Simulation summary

With rigid-ion Morse (force field), we obtain for O8 Sn3 Sr2 (C2/m) a bulk modulus K of 97 GPa.
Calculations on As1 B6 P2 Sb3 (P3m1) with PET-OMat-S (machine-learned potential) yield a bulk modulus K of 118 GPa.
With r2SCAN, we obtain for ScHf2B6 (P6/mmm) a bulk modulus K of 240 GPa.
With MACE-MPA-0 (machine-learned potential), we obtain for Rh5 Ta1 (Cmmm) a bulk modulus K of 272 GPa.
With HSE06, we obtain for Cd4 Mg1 S2 Se3 (R3m) a bulk modulus K of 53 GPa.
With EAM (force field), we obtain for Pd4AuCu (P4/mmm) a bulk modulus K of 173 GPa.
With HSE06+D3(BJ), we obtain for InGaSe2 (R3m) a bulk modulus K of 35 GPa.
Calculations on Al3 Cu1 (Pm$\bar{3}$n) with PET-OMAD-S (machine-learned potential) yield a bulk modulus K of 86 GPa.
With PBEsol, we obtain for MoRu (Pmmn) a bulk modulus K of 296 GPa.
Calculations on Mg6S5Se (P-3m1) with MACE-MPA-0 (machine-learned potential) yield a bulk modulus K of 72 GPa.
With HSE12s, we obtain for Pt1 Ta5 (Cmmm) a bulk modulus K of 228 GPa.
With PBEsol, we obtain for Ni1 Si2 Zr1 (P4/nmm) a bulk modulus K of 145 GPa.
Calculations on Pd1 Ta2 (Fmmm) with PBEsol yield a bulk modulus K of 219 GPa.
With PBEsol, we obtain for Mg4SnGeO8 (P3m1) a bulk modulus K of 107 GPa.
With PET-OMat-S (machine-learned potential), we obtain for Mo4 V1 (R$\bar{3}$m) a bulk modulus K of 239 GPa.
Calculations on Br1 I1 S2 Y2 (Pmm2) with PET-OMat-S+D3(BJ) (machine-learned potential) yield a bulk modulus K of 28 GPa.